formula	symmetry	case	theory	result
ZrTa2Ir2Ga2	R-3m	(10-11) surface, 11.1 Å film	DFT-LDA	work function Φ 4.5 eV
HfFeRhAl	-	(110)-oriented film, about 9 Å thick	r2SCAN meta-GGA	N(E) within ~0.2 eV of EF 0.450 states/eV per atom; near-EF spin polarization -15.32 %; highest spin magnetic moment among all atomic sites 2.270 Bohr magnetons
MgPt2Ni	P4/mmm	neutral Ni-on-Mg antisite defect, 32-atom cell, from the pure elements	SevenNet-l3i5 (machine-learned potential)	ΔEf 1.9 eV
(010)-oriented LaYFe2CGe2 surface	Cm	6.0 Å film	HSEsol	N(E) within ~0.2 eV of EF 0.343 states/eV per atom; near-EF spin polarization 33.07 %; highest spin magnetic moment among all atomic sites 2.328 Bohr magnetons
Ca2Cu3AlGe4	P-4m2	-	r2SCAN meta-GGA	ΔEf -0.4 eV per atom
MgRh2Ni	I-4m2	-	DFT-LDA	N(E) within ~0.2 eV of EF 1.155 states/eV per atom; Fermi velocity averaged over the Fermi surface 1.982 10⁵ m/s
AgCu2BiF8	I422	neutral Ag-on-Cu antisite defect, 24-atom cell	r2SCAN meta-GGA	average displacement of first-nearest-neighbor atoms away from the defect site 0.191 Å; maximum host-atom displacement 0.208 Å
Li4V4Os4SnPb3	P-43m	-	r2SCAN meta-GGA	hole eff. mass (directional harmonic avg.) 0.545 m0; ΔH_mix relative to LiVOsSn (F-43m) and LiVOsPb (F-43m) -0.511 meV/atom